Calculated properties

[transition-state theory on PBEsol with r2SCAN+rVV10's prefactor] a single Cu adatom on Cu(111) with Pt in a quarter of its top layer (remark: not checked against measurements; the added element's arrangement is assumed): rate constant k_hop(25 °C) per path, easiest direction = 2.9e+10 s⁻¹, rate constant k_hop(100 °C) per path, easiest direction = 7e+10 s⁻¹
[ωB97M-V//ωB97X-D3(BJ)] gas-phase dissociation Sb(OMe)3⁻ → Sb(OMe)2⁻ + OCH3 (remark: not checked against measurements): 0 K dissociation energy = 2.20 eV
[transition-state theory on ωB97M-V//r2SCAN+rVV10] amorphous SiO2 with 4.1×10¹⁴ OH/cm², (1,3-cyclohexadiene)(p-cymene)ruthenium adsorbed on a full inhibitor layer of acetic acid (bound by AcOH + OH* → C2H3O2* + H2O; 3.4 per nm²), less one molecule per cell,, simulation cell cross-section 1.45 nm² (remark: not checked against measurements; one patch of a glass that a learned potential made; the slab has a lower form; with estimated vibrations): activation energy of non-dissociative desorption at 250 °C (Arrhenius) = 0.92 eV, base-10 logarithm of the rate constant for desorption of the intact molecule in s⁻¹ at 150 °C = 8.0, base-10 logarithm of the rate constant for desorption of the intact molecule in s⁻¹ at 250 °C = 10.1, base-10 logarithm of the rate constant for desorption of the intact molecule in s⁻¹ at 350 °C = 11.5
[r2SCAN+rVV10] adsorbed CH3 on bare W(110), not dissociated, surface concentration 0.88E14 cm-2: total Bader charge summed over the adsorbate atoms, net of nuclear charge = -0.55 e, work function shift upon adsorption = -0.34 eV, size of the Hirshfeld-partitioned spin moment on the adsorbed species = 0.00 Bohr magnetons
[LAK on r2SCAN geometries] In-Ga-Zn oxide (amorphous, 2:1:3 metal atomic ratio), Zn atom (bonded to 5 O; 2.26 Å from the defect) at interstitial H (charge +1; as a hydroxyl; nearest metals Zn at 2.3 Å, Zn at 2.4 Å, Ga at 2.5 Å, In at 2.9 Å and In at 2.9 Å) (remark: such values missed their lab check; a learned potential made the glass): ⁶⁷Zn C_Q = 23.3 MHz
[r²SCAN] hexagonal NiSb: lattice constant a = 3.9318 Å, unit cell dimension c = 5.1175 Å; vs experimental value: a = 3.95 Å (NiAs type)
[LAK on r2SCAN geometries] glassy InGaZnO4, O atom (bonded to 2 In and 1 Zn; to 2 In, 1 Ga and 1 Zn without the defect; 3.70 Å from the defect) at interstitial H (charge +1; as a hydroxyl; nearest metals Ga at 2.6 Å, In at 2.6 Å, Zn at 2.6 Å, Zn at 2.9 Å and Ga at 3.2 Å) (remark: such values missed their lab check; a learned potential made the glass; includes a lasting rearrangement of the glass): ¹⁷O C_Q = 3.04 MHz
[LAK on r2SCAN geometries] In-Ga-Zn oxide (amorphous, 1:1:4 metal atomic ratio), Zn atom (bonded to 4 O; 3.31 Å from the defect) at an O vacancy holding one H (charge +1; as H on metal; the missing O was bonded to 1 In and 3 Zn; nearest metals Zn at 1.7 Å, Zn at 1.9 Å, In at 2.2 Å, Zn at 2.5 Å and Ga at 3.6 Å) (remark: such values missed their lab check; a learned potential made the glass): ⁶⁷Zn C_Q = -18.7 MHz